First-principles data

## Ti2CoNiGe2 (Pmc2_1, #26)
DFT-HSE06 results
volume: 13.5 Å³ per atom

## In4BNAs4 (R3m, #160)
DFT-PBEsol results
calculated band gap: 0.00 eV

## Rb2Li2ZrS4 (P1)
MACE-MPA-0 (machine-learned potential) results
polycrystalline shear wave velocity: 1.726 km s⁻¹
θ_D from elastic constants: 187.5 K

## KLiCd3O4 (Cm)
DFT-HSE06 results
volume: 15.3 Å³ per atom

## Ag3LaGa2O6 (C2/m), -1% uniaxial strain along [100]
DFT-HSE06 results
calculated band gap: 2.27 eV

## CrVZrN3 (P3m1, #156)
DFT (LDA) results
remark: without LO-TO splitting
highest Γ-point phonon frequency: 618 1/cm

## RbCo3O6 (C2/m, #12)
MS-B86bl results
density of states within about 0.2 eV of the Fermi energy: 0.389 states/eV per atom
degree of spin polarisation around E_F: -98.02 %
maximum site-projected spin moment: 0.580 μ_B

## Cd3Cu3TeS3Se2 (Cm, #8)
DFT-r2SCAN results
density of states within about 0.4 eV of the Fermi energy: 0.515 states/eV per atom

## Zr6CN5 (C2/m, #12), -2% axial strain in the [010] direction
SevenNet-0 (machine-learned potential) results
strain energy per atom: 4.073 meV atom⁻¹
uniaxial normal stress (compression negative): -5.259 GPa

## Zr5Fe (C2/m, #12)
EAM (force field) results
lowest q = 0 optical phonon frequency ν_opt (minus sign if imaginary): 46.74 1/cm

## C7H5IO2 (P2_1, #4)
r2SCAN+D3(BJ) results
lowest q = 0 optical phonon frequency ν_opt (minus sign if imaginary): 27.16 1/cm

## ScCo2Al5 (I4/mmm, #139)
DFT-PBEsol results
density of states within about 0.2 eV of the Fermi energy: 0.546 states/eV per atom

## VCo7 (P-6m2, #187)
TASK results
remark: doubtful
density of states within about 0.2 eV of the Fermi energy: 0.715 states/eV per atom
degree of spin polarisation around E_F: -68.28 %
maximum site-projected spin moment: 2.314 μ_B

## La2CAt2 (P-3m1, #164)
r2SCAN+D3(BJ) results
ρ_calc: 7.163 g/cm3
mean NN distance: 3.010 Å
lattice constant a: 4.130 Å
c-axis lattice parameter: 11.14 Å
mean La-site bond distance (CN = 3): 2.779 Å

## Ga4C3 (R-3m)
DFT-r2SCAN results
ρ_calc: 6.044 g/cm3
mean NN distance: 2.010 Å
lattice constant a: 3.375 Å
c-axis lattice parameter: 26.31 Å
mean Ga-site bond distance (CN = 4): 2.118 Å

## ordered Mg0.25Cd0.75S0.5Te0.25Se0.25 (Pm, #6), in the MgZn3S2TeSe lattice
DFT-PBEsol results
directionally averaged hole effective mass (harmonic mean): 0.359 mₑ